Computed values

When KAsF6 (space group R-3) (+1.5% uniaxial strain along [0001]) is calculated with GGA-PBEsol, the softest optical mode frequency at q = 0 (negative if unstable) is 24.55 cm-1, the average electronic part of the relative permittivity is 1.987, the directionally averaged long-wavelength refractive index is 1.410 and the signed birefringence (nε − nω) is 0.013.
When CdCuLu (space group P63/mmc) is calculated with GGA-PBEsol, the softest optical mode frequency at q = 0 (negative if unstable) is 71.42 cm-1.
We ran HSE06 hybrid DFT on NiRu2W (space group P4/mmm) (+2% [001] uniaxial strain) (remark: doubtful: differences from other cells or methods may come from unequal k-meshes, smearings or other settings) and found that its softest optical mode frequency at q = 0 (negative if unstable) is 96.54 cm-1.
When ZrTa3C4 (space group Pmmm) is calculated with PET-MAD-S 1.6 (machine-learned potential), the softest optical mode frequency at q = 0 (negative if unstable) is 68.07 cm-1.